Computed values

electron-impact ion-pair formation from gas-phase CF₂Br giving CF₂⁺ and Br⁻; PBE0-D3(BJ)//ωB97X-D3(BJ) (remark: not checked against measurements); 0 K thermochemical limit for the reaction: 9.59 eV
gas-phase ion-pair formation e⁻ + Si(NMe2)3(OH) → Si(NMe2)2(OH)⁺ + NMe2⁻ + e⁻; B2GP-PLYP-D3(BJ)//ωB97X-D3(BJ) (remark: not checked against measurements); 0 K thermochemical limit for the reaction: 9.11 eV
ion-pair production in the gas phase (e + MoF₄(OH) → MoF₄⁺ + OH⁻ + e); PBE0-D3(BJ)//ωB97X-D3(BJ) (remark: not checked against measurements); 0 K thermochemical limit for the reaction: 11.17 eV
gas-phase dissociative ionization e⁻ + TaCl4(NEt2) → TaCl3(NEt2) + Cl⁺ + 2 e⁻; PBE0-D3(BJ)//ωB97X-D3(BJ) (remark: not checked against measurements); 0 K thermochemical limit for the reaction: 16.74 eV
the gas-phase dissociative electron attachment e⁻ + 4-ClC6H4NH2 → C6H4Cl⁻ (SMILES Clc1cc[c]cc1) + NH2, parent molecule: 4-chloroaniline; CCSD(T)//ωB97X-D3(BJ) (remark: not checked against measurements); 0 K thermochemical limit for the reaction: 2.97 eV
e + TiCl₂(NH₂)₂ → Cl + TiCl(NH₂)₂+ + 2e (dissociative ionization, gas phase); CCSD(T)//ωB97X-D3(BJ) (remark: not checked against measurements; some of this molecule's thresholds have a large triples correction); 0 K thermochemical limit for the reaction: 11.54 eV
SiBr₃ + Cl⁻ channel of DEA to gaseous SiClBr₃; PBE0-D3(BJ)//ωB97X-D3(BJ) (remark: not checked against measurements); 0 K thermochemical limit for the reaction: 0.86 eV
gas-phase dissociative ionization e⁻ + SiMe(OMe) → SiMe⁺ + OCH3 + 2 e⁻; B2GP-PLYP-D3(BJ)//ωB97X-D3(BJ) (remark: not checked against measurements); 0 K thermochemical limit for the reaction: 11.67 eV
gas-phase ion-pair formation e⁻ + HfEt(NMe2) → Hf(NMe2)⁺ + C2H5⁻ + e⁻; B2GP-PLYP-D3(BJ)//ωB97X-D3(BJ) (remark: not checked against measurements; the spin-orbit correction may lower a closed shell slightly too much); 0 K thermochemical limit for the reaction: 8.96 eV
the gas-phase ion-pair formation e⁻ + GeOBr → GeO⁺ + Br⁻ + e⁻; PBE0-D3(BJ)//ωB97X-D3(BJ) (remark: not checked against measurements); 0 K thermochemical limit for the reaction: 8.55 eV
e + AlH₃(CO) → H + AlH₂(CO)+ + 2e (dissociative ionization, gas phase); r2SCAN-D4//ωB97X-D3(BJ) (remark: not checked against measurements); 0 K thermochemical limit for the reaction: 10.18 eV
gas-phase dissociative ionization e⁻ + MoO2Me → MoO2⁺ + CH3 + 2 e⁻; ωB97M-V//ωB97X-D3(BJ) (remark: not checked against measurements); 0 K thermochemical limit for the reaction: 11.63 eV